amorphous In-Ga mixed oxide with a molar In-to-Ga ratio of 1:5, Ga atom (bonded to 5 O at 1.87 to 2.14 Å), defect-free, melt-quenched sample 3
functional: r²SCAN with semicore states
remark: such values missed their lab check; a learned potential made the glass
⁷¹Ga NMR quadrupolar coupling parameter C_Q: -20.7 MHz

amorphous In-Ga mixed oxide with a molar In-to-Ga ratio of 1:2, Ga atom (bonded to 5 O; to 4 O without the defect; 3.71 Å from the defect) at interstitial H (charge +1; as a hydroxyl; nearest metals Ga at 2.6 Å, Ga at 2.6 Å, Ga at 2.7 Å, Ga at 3.1 Å and In at 3.3 Å)
functional: HSE06 on r²SCAN geometries
remark: such values missed their lab check; a learned potential made the glass; includes a lasting rearrangement of the glass
⁷¹Ga NMR quadrupolar coupling parameter C_Q: -26.9 MHz

amorphous Ga-Zn mixed oxide with a molar Ga-to-Zn ratio of 2:1, Ga atom (bonded to 4 O at 1.85 to 1.91 Å), defect-free, melt-quenched sample 8
functional: LAK on r²SCAN geometries
remark: such values missed their lab check; a learned potential made the glass
⁷¹Ga NMR quadrupolar coupling parameter C_Q: 23.2 MHz

amorphous In-Ga-Zn oxide (In:Ga:Zn = 3:2:1), Ga atom (with a share of the trapped electrons; neighbours O at 1.86, 1.89 and 1.92 Å; nearest metal In at 2.62 Å; 2.09 Å from the defect) at an O vacancy holding one H (charge -1; as H on metal; the missing O was bonded to 2 In, 1 Ga and 1 Zn; nearest metals Ga at 2.1 Å, In at 2.1 Å, Zn at 2.5 Å, In at 2.5 Å and In at 3.6 Å)
functional: LAK on r²SCAN geometries
remark: such values missed their lab check; a learned potential made the glass; metals trap two of the electrons, and in HSE06 such forms are almost never as stable as charge +1; includes a lasting rearrangement of the glass
⁷¹Ga NMR quadrupolar coupling parameter C_Q: 37.5 MHz
ηQ: 0.19

amorphous Ga-Zn oxide (Ga:Zn = 5:1), Ga atom (bonded to 4 O and 1 H; to 4 O without the defect; 1.57 Å from the defect) at an O vacancy holding one H (charge +1; as H on metal; the missing O was bonded to 3 Ga; nearest metals Ga at 1.6 Å, Ga at 1.9 Å, Ga at 2.3 Å, Ga at 3.2 Å and Ga at 3.6 Å)
functional: HSE06 on r²SCAN geometries
remark: such values missed their lab check; a learned potential made the glass; includes a lasting rearrangement of the glass
⁷¹Ga NMR quadrupolar coupling parameter C_Q: -26.4 MHz

glassy Ga₂O₃, Ga atom (bonded to 5 O at 1.87 to 2.16 Å), defect-free, melt-quenched sample 7
functional: r²SCAN with semicore states
remark: such values missed their lab check; a learned potential made the glass
⁷¹Ga NMR quadrupolar coupling parameter C_Q: -21.9 MHz

amorphous Ga-Zn mixed oxide with a molar Ga-to-Zn ratio of 1:1, Ga atom (bonded to 4 O at 1.81 to 1.90 Å) (the highest in coupling of 3 such), defect-free, melt-quenched sample 3
functional: LAK on r²SCAN geometries
remark: such values missed their lab check; a learned potential made the glass
⁷¹Ga NMR quadrupolar coupling parameter C_Q: 22.9 MHz

amorphous In-Ga mixed oxide with a molar In-to-Ga ratio of 1:1, Ga atom (bonded to 4 O; 2.78 Å from the defect) at interstitial H (charge +1; as a hydroxyl; nearest metals In at 2.5 Å, In at 2.6 Å, In at 2.7 Å, Ga at 2.8 Å and Ga at 2.8 Å)
functional: r²SCAN
remark: such values missed their lab check; a learned potential made the glass; includes a lasting rearrangement of the glass
⁷¹Ga NMR quadrupolar coupling parameter C_Q: 17.7 MHz
ηQ: 0.78